r²SCAN with HSE06 band edges gives Zn at an interstitial site (Zn_i) in diamond-cubic Ge (Fd-3m) (growth conditions chosen to minimise the dopant's formation energy, Zn chemical potential 0 eV referenced to the element) (remark: an unsure finite-size correction; a lower state may be missing; not checked against measurements) a formation energy at the VBM for charge state +2 of 2.27 eV, a formation energy at the VBM for charge state +1 of 2.28 eV, a formation energy at the VBM for charge state 0 of 2.65 eV and an energy of defect formation with the Fermi level at the gap centre of 2.65 eV.

RPBE//r²SCAN+rVV10 gives restructured clean m-HfO2(001) after adsorption of 2.8 HF molecules per nm² (surface unit cell of 1.05 nm²) (remark: a rebuilt layer, which a real surface needn't reach) a shift of the vacuum level from the unmodified surface, relative to the potential deep in the slab of -0.56 eV.

harmonic transition-state theory on optB88-vdW//rev-vdW-DF2 gives H2O(ad) + Cl(ad) → HCl(ad) + OH(ad) on TiSi2(021) (C49 phase, Si termination, a < c < b) (remark: the same calculation in rev-vdW-DF2 missed its lab check on barriers) a log10 of the forward reaction rate per site in s⁻¹ at unit coverages and 200 °C of 5.7, a log10 of the forward reaction rate per site in s⁻¹ at unit coverages and 300 °C of 6.8, a log10 of the forward reaction rate per site in s⁻¹ at unit coverages and 400 °C of 7.5 and a log₁₀(k_−1/s⁻¹), reverse step, per site with θ = 1 for each reacting adsorbate, T = 300 °C of 7.8.

PBEsol ΔSCF on r²SCAN+rVV10 geometries predicts that a Cl atom (bonded to Si, and to Ti of the surface; one of 2 alike) of intact adsorbed SiH2Cl2 on clean TiN(100) (θ = 0.86 nm⁻²) (remark: its lab check passed, but had no case like this; at best metastable, as a reacted form is lower) has a Cl 2p3/2 binding energy (referenced to the Fermi level, calibrated to one measured line) of 199.78 eV.

r²SCAN+rVV10 gives polar orthorhombic ZrO2 (S.G. 29, Pca21), 3.12% O site vacancies, uncompensated (zero stress, Zr32O62 supercell, lowest-energy unconstrained polarization switching path found for 32 formula units) a saddle-point volume per cation site of 33.88 Å^3 and a computed band gap Eg (at the transition state) of 1.35 eV.

DFT-LDA predicts that Hf0.5Zr0.5O2 (Pca2₁) (-2% biaxially strained (001) film, disorder represented by a single Hf16Zr16O64 SQS, concerted polarization flip, polar and spacer layers exchanging roles) (remark: the same calculation in r2SCAN+rVV10 missed its lab check; real films switch at far lower fields) has an intrinsic coercive field for forward switching, from the steepest slope of the energy path of 15.0 MV/cm and a backward-switching intrinsic Ec, from the steepest gradient of the energy–polarization path of 15.0 MV/cm.

r2SCAN meta-GGA predicts that cleavage on the (100) plane of RhAl (Pm-3m) (cut between atomic planes 1.49 Å apart, with Al outermost on one side and Rh on the other) (remark: r2SCAN probably overstates the clean faces' magnetism) has a rigid decohesion energy at an opening of 1.05 Å of 3.001 J m⁻², a rigid decohesion energy at an opening of 1.4 Å of 3.957 J m⁻², a rigid decohesion energy at an opening of 1.9 Å of 4.928 J m⁻², a rigid decohesion energy at an opening of 2.6 Å of 5.729 J m⁻², a rigid decohesion energy at an opening of 3.6 Å of 6.191 J m⁻² and an unrelaxed W_sep at large separation of 6.343 J m⁻².

ωB97X-D3(BJ) predicts that the gas-phase reaction SiCl(CH3)3 + Si(OOH)(OSiH3)3 → Si(CH3)3(OOSi(OSiH3)3) + HCl (second reactant: a molecular model of a hydroperoxide; surface modeled: silica) has a Si-O bond length in the first product (bond formed by the reaction) of 1.70 Å, a Mayer's bond order for the new silicon-oxygen bond in the first-listed product of 0.92, a first-product Hirshfeld net charge on the reaction-site Si of 0.44 e, a new H–Cl bond length in the second product of 1.28 Å and a Mayer bond order of the new H-Cl bond in the second product of 0.99.

ωB97M-V/C-PCM//B3LYP-D4 gives the rupture of the Si–N linkage of Si(OH)3-NHSiH3, a molecular model of silicon nitride, by HF together with acetic acid in aqueous medium (reactants plus 3 explicit H2O, preformed etchant complex conc. 1 M, associative mechanism) (remark: this method missed its lab check) a ΔG(separated reactants → reactant complex) at 25 °C of 29.5 kJ mol⁻¹, a first transition-state free energy referenced to the reactants at infinite separation (silicon–fluorine bond formation, 25 °C) of 37.7 kJ mol⁻¹, a Gibbs energy of the addition intermediate at 25 °C measured from the isolated reactants of -8.8 kJ mol⁻¹, a Gibbs energy at 25 °C of the second transition state, where the silicon–nitrogen bond breaks, referenced to infinitely separated reactants of 3.5 kJ mol⁻¹ and a ΔG of the product complex vs. separated reactants (25 °C) of -37.9 kJ mol⁻¹.

PBE0-D3(BJ) on r²SCAN+rVV10 geometries predicts that the reaction Ca-O + H2O → Ca-OH + H-O of one molecule with one Ca-O bond in amorphous CaMgSi2O6 (at one 2.36 Å bond picked as typical, with the attacked Ca bonded to 6 O, and the leaving O to 1 Si, 1 Mg and 1 Ca at angles of 104° and 129° to the bond) (remark: the same calculation in r2SCAN+rVV10 missed its lab check on reaction energies; a learned potential made the glass; other bonds change too; the search is unsure in glasses with a metal; the attacked bond doesn't fully break) has a ΔE_rxn (vs. free molecule + empty glass, negative = favourable) of 0.77 eV.

optB88-vdW//rev-vdW-DF2 predicts that the (001) surface of tetragonal platinum silicide (Pt2Si) (I4/mmm) (outer planes as cut: Pt2/Si/Pt2/Si at depths of 0.0/1.5/3.0/4.5 Å, axes: 4.0 × 4.0 × 6.0 Å) (remark: not checked against measurements) has a vacuum work function of 5.81 eV. When Pt2Si (I4/mmm) is measured, the work function is 5.6 eV.

LAK on r²SCAN geometries gives an O atom (bonded to 1 In and 2 Ga at 1.81 to 2.35 Å) in In-Ga-Zn oxide (amorphous, 4:1:1 metal atomic ratio) (defect-free, melt-quenched sample 2) (remark: such values missed their lab check; a learned potential made the glass) a ¹⁷O QCC (C_Q) of 4.32 MHz.